Simulation summary

Q: What does DFT (r2SCAN) give for In4 S4 Sn1 [#205]?
A: The heat of formation is -0.67 eV/atom.

Task: estimate the DFT (PBEsol) result for Pt4AuZn3 [I4/mmm].
Answer: volume per atom 14.6 Å³ per atom

Task: estimate the r2SCAN-L result for Pd2 Si2 Ti1 Zr1 [#160] ((11-20) in-plane biaxial strain of +2.4%).
Answer: E_onset (α = 10 μm⁻¹) 1.424 eV, spectral reflectance at 589 nm 58.81 %, refractive index at 589 nm 4.944, absorption index k at 589 nm 3.560, refractive index at 193 nm 1.165 and absorption index k at 193 nm 2.433

Q: What does DFT (PBEsol) give for Ag4 Eu1 Sn4 Sr1 [#99] (remark: doubtful)?
A: The density of states within about 0.2 eV of the Fermi energy is 0.946 states/eV per atom.

Q: What does MS1 give for Sn4 Ti6 Zr1 [#166] ((0001) in-plane biaxial strain of +1%)?
A: The density of states within about 0.4 eV of the Fermi energy is 1.005 states/eV per atom.

Q: What does rev-vdW-DF2 give for Se2I [C2/m] (remark: doubtful: the cell is unstable against strain in DFT)?
A: The isotropic shear modulus μ (Hill approximation) is 7.91 GPa, the E_VRH is 21.03 GPa and the νH is 0.329.

Q: What does hybrid DFT (HSE06) give for Co3 Ir1 Li4 Te8 [#166]?
A: The calculated band-gap energy is 0.34 eV.

Q: What does hybrid DFT (HSE06) give for Al1 Pt7 [#225] ([111] axis strained uniaxially by +3%) (remark: doubtful: the average over energy may be far from the value at the Fermi level itself, and can even change the other way)?
A: The density of states within about 0.2 eV of the Fermi energy is 0.805 states/eV per atom.

Q: What does EV93 give for Cd2 Pb4 Se3 Te3 [#8] (at p = 1.5 GPa)?
A: The calculated band-gap energy is 0.49 eV.

Q: What does PET-OMat-S (machine-learned potential) give for MnCoGe [P-62m]?
A: The bulk modulus is 144 GPa.

Q: What does hybrid DFT (HSE06) give for Ag2 Cd1 Ga2 S8 Zn3 [#1] ([010] axis strained uniaxially by -1.5%)?
A: The calculated band-gap energy is 2.68 eV.

Q: What does DFT (r2SCAN) give for Ni1 Pd2 Si8 Ti5 [#6] ((001) in-plane biaxial strain of -1%)?
A: The unit-cell edge length a is 6.281 Å, the length of lattice vector b is 3.657 Å, the length of lattice vector c is 9.902 Å, the volumetric mass density is 5.380 g/cm3, the nearest-neighbor distance averaged over all atoms is 2.441 Å and the minimum distance from Ni to its nearest neighbors is 2.404 Å.